Calculated properties

Crystal; Symmetry; Case; Method; Remark; Magnetic moment [μB/atom]
TiSe; -; (001) film, about 9 Å thick, with B for the outermost Se; DFT-r2SCAN; -; 0.14
L12 CuNi3; -; -; DFT-PBEsol; doubtful; 0.37
Fe2CoNiB2(110) slab; Fmm2, No. 42; 5.3 Å slab; DFT (LDA); -; 0.78
Ni(001) slab; -; 6.9 Å slab; DFT-PBE; -; 0.69
Li2VO3; Cc; (010) surface, 4.2 Å film; DFT-PBE; -; 0.17
CoCu3; P4/mmm; (110) surface, 7.0 Å film; DFT-PBEsol; -; 0.43
beta-FeB(010) slab; -; 8.8 Å slab; PW91; -; 0.70
FeMoSi2(100) slab; P21, No. 4; 13.9 Å slab; r2SCAN+rVV10; -; 0.51